Computed values

r²SCAN predicts that ordered Ta0.5Nb1.5C (Pmc2_1) has an average DOS within approximately ±0.4 eV of the Fermi level of 0.318 states/eV per atom, a Hill shear modulus of 135.0 GPa, a VRH Young's modulus of 342.6 GPa, a ΔE_mix vs. Pnma Nb2C and Pnma Ta2C of 5.335 meV per atom, a Poisson's ratio from the Hill-averaged bulk and shear moduli of 0.268 and a longitudinal sound speed in the polycrystalline material of 6.681 km/s. rVV10 predicts that a neutral missing selenium atom (site 4 of 4) in TaPt3S4Se4 (P3m1) (36-atom cell, from the pure elements) has an energy of formation of 1.5 eV. BEEF-vdW gives the (110) surface of SrMg2Au (Cmcm) (8.2 Å film) a calculated E_gap of 0.0 eV. PBEsol+DMFT predicts that zinc substituting for cobalt in Heusler FeCo2Ga (6.25% Zn) has a largest lasting magnetic moment of any d shell in the paramagnetic regime of 2.554 μ_B and a highest instantaneous on-site magnetic moment of the d electrons of 2.764 μ_B. PBEsol+D3 gives cadmium metastannate (R3c) a ΔEf of -1.5 eV/atom. GGA-PBEsol predicts that SrAu2SnSe2S2 (C2) has a mh* (harmonic average over directions) of 0.557 m0. r²SCAN predicts that Mg2HgSe2Te (Cmc2_1) has a theoretical density of 5.042 g/cm³, a nearest-neighbor distance averaged over all atoms of 2.634 Å, a lattice parameter a of 13.14 Å, a lattice parameter b of 7.523 Å, a unit-cell parameter c of 7.128 Å and an average distance from Hg to its 5 nearest neighbors of 3.061 Å. DFT-LDA gives the (110) surface plane of NiCu4Al5 (P4/mmm) (8.3 Å film) (remark: doubtful: it includes the strain energy of another functional's geometry) a surface energy γ of 1.3 J/m^2. r²SCAN gives neutral molybdenum on the yttrium site (site 1 of 2) in Y2SiMoO8 (C2) (24-atom cell) a total magnetic moment per cell of 3 μ_B and a maximum local spin moment of 2.292 μ_B. r²SCAN gives the (110) surface plane of RhNiZn2 (Fm-3m) (6.2 Å film) a nearest-neighbor distance averaged over all atoms of 2.491 Å, a slab thickness between the outermost nuclei of 4.270 Å and a minimum atomic pair distance r_min of 2.430 Å. PET-OMat-S (machine-learned potential) predicts that Ni2Se3 (R-3c) has a ΔEf of -0.3 eV/atom. GGA-PBEsol predicts that bismuth substituting for iridium in NiAs-type IrSn (16.7% Bi) has an average DOS within approximately ±0.4 eV of the Fermi level of 0.515 states/eV per atom.